Computed values

ScAlN2 (Pna21, orthorhombic) / HSE06 with spin-orbit coupling where it matters, at 300 K / electron density-of-states effective mass (HSE06): 2.36 mₑ